| crystal | symmetry | method | cell volume per atom [Å3/atom] |
|---|---|---|---|
| ordered NbSe0.2S0.8 | P-6m2 | PBEsol | 16 |